{"compound": "GaAlHf₈Ge₂B₄", "space_group": "Imm2", "method": "optPBE-vdW", "remark": "doubtful: the cells may differ in a second way, such as a distortion that only some of them made, so their differences needn't come from the stated change", "density of states N(E) averaged over approximately EF ± 0.4 eV [states/eV per atom]": 0.540}
{"compound": "AlRhRuSi", "space_group": "F4̄3m", "method": "HISS", "density of states N(E) averaged over approximately EF ± 0.4 eV [states/eV per atom]": 0.201}
{"compound": "Ti₁₄LaSe₁₂", "space_group": "Cm", "method": "HSE06", "density of states N(E) averaged over approximately EF ± 0.4 eV [states/eV per atom]": 0.529}
{"compound": "HfZr2Ti5N8", "space_group": "R3m", "method": "SCAN+rVV10", "density of states N(E) averaged over approximately EF ± 0.4 eV [states/eV per atom]": 0.388}
{"compound": "AgMo₇", "space_group": "P4/mmm", "system": "V_Mo[0] (site 3 of 3), 32-atom supercell", "method": "PBEsol", "density of states N(E) averaged over approximately EF ± 0.4 eV [states/eV per atom]": 0.873}
{"compound": "Ga₃Ag₄", "space_group": "Cm", "method": "PBEsol", "density of states N(E) averaged over approximately EF ± 0.4 eV [states/eV per atom]": 0.291}
{"compound": "Zn₁₁Y₃", "space_group": "C2/m", "method": "MS-B86bl", "density of states N(E) averaged over approximately EF ± 0.4 eV [states/eV per atom]": 0.450}
{"compound": "SnIn₃Pt₂Ca₂", "space_group": "Cm", "method": "r²SCAN+SOC", "density of states N(E) averaged over approximately EF ± 0.4 eV [states/eV per atom]": 0.348}
{"compound": "AlZn₅Ag₂", "space_group": "I4/mmm", "system": "In_Zn (next to 4 Ag, 2 Al and 6 Zn), site fraction 1/20", "method": "HSE06", "density of states N(E) averaged over approximately EF ± 0.4 eV [states/eV per atom]": 0.265}
{"compound": "AgSO₄", "space_group": "P1̄", "system": "Br_S, site fraction 1/6", "method": "rev-vdW-DF2", "density of states N(E) averaged over approximately EF ± 0.4 eV [states/eV per atom]": 0.324}
{"compound": "Cr₅B₂Ge", "space_group": "I4/mcm", "system": "Cᵢ[0], 32-atom supercell", "method": "HSE06", "density of states N(E) averaged over approximately EF ± 0.4 eV [states/eV per atom]": 0.559}
{"compound": "In₂Au₃Pd₄", "space_group": "C2/m", "method": "r2SCAN", "density of states N(E) averaged over approximately EF ± 0.4 eV [states/eV per atom]": 0.321}
{"compound": "Ni₃Pd₃CoMn", "space_group": "P4mm", "system": "Ti_Mn, site fraction 1/4", "method": "r2SCAN", "density of states N(E) averaged over approximately EF ± 0.4 eV [states/eV per atom]": 0.780, "degree of spin polarisation around EF [%]": -53.42, "total magnetization of the cell [Bohr magnetons]": 30.51, "largest on-site spin moment [Bohr magnetons]": 3.874}
{"compound": "Al₃CuRh₄", "space_group": "Pmmm", "method": "HSE06", "density of states N(E) averaged over approximately EF ± 0.4 eV [states/eV per atom]": 0.285}
{"compound": "AuLa₂", "space_group": "Pnma", "system": "Ni_Au, site fraction 1/8", "method": "r2SCAN", "density of states N(E) averaged over approximately EF ± 0.4 eV [states/eV per atom]": 0.914}
{"compound": "AuCr₄GeC₂", "space_group": "P6̄m2", "method": "r2SCAN", "remark": "doubtful: a missing or small moment may come from starting with too little spin, or none", "density of states N(E) averaged over approximately EF ± 0.4 eV [states/eV per atom]": 0.934}
{"compound": "Mo₄C₃Si", "space_group": "Pmm2", "system": "Si_C[0] (site 3 of 3), 32-atom supercell", "method": "r2SCAN", "density of states N(E) averaged over approximately EF ± 0.4 eV [states/eV per atom]": 0.356}
{"compound": "Ni₃Pd₃Ge₂Si", "space_group": "P31m", "method": "r2SCAN", "density of states N(E) averaged over approximately EF ± 0.4 eV [states/eV per atom]": 0.288}
{"compound": "Y4AsPSe2", "space_group": "P2/m", "system": "neutral P vacancy, 32-atom cell", "method": "PBEsol", "density of states N(E) averaged over approximately EF ± 0.4 eV [states/eV per atom]": 0.370}
{"compound": "Al₄Cu₆NiCo", "space_group": "C2/m", "method": "r2SCAN", "density of states N(E) averaged over approximately EF ± 0.4 eV [states/eV per atom]": 0.445, "degree of spin polarisation around EF [%]": -28.58, "largest on-site spin moment [Bohr magnetons]": 1.941}
{"compound": "Al₃FeRu₄", "space_group": "P4/mmm", "system": "Co_Fe, site fraction 1/4", "method": "PBEsol", "density of states N(E) averaged over approximately EF ± 0.4 eV [states/eV per atom]": 0.711, "degree of spin polarisation around EF [%]": 8.56, "total magnetization of the cell [Bohr magnetons]": 1.84, "largest on-site spin moment [Bohr magnetons]": 2.357}
{"compound": "V₄C₃", "space_group": "Cmmm", "system": "Vac_C[0] (site 1 of 2), 28-atom supercell", "method": "r2SCAN", "density of states N(E) averaged over approximately EF ± 0.4 eV [states/eV per atom]": 0.632}
{"compound": "Pt₆FeV₂", "space_group": "P6̄2m", "system": "neutral vanadium antisite on the platinum site (12-fold site), 27-atom supercell", "method": "PBEsol", "remark": "not the ground state; doubtful", "density of states N(E) averaged over approximately EF ± 0.4 eV [states/eV per atom]": 0.929, "degree of spin polarisation around EF [%]": -6.09, "total magnetization of the cell [Bohr magnetons]": 6.032, "largest on-site spin moment [Bohr magnetons]": 2.808}
{"compound": "InCuY₄", "space_group": "P2₁/m", "method": "N12", "density of states N(E) averaged over approximately EF ± 0.4 eV [states/eV per atom]": 1.050}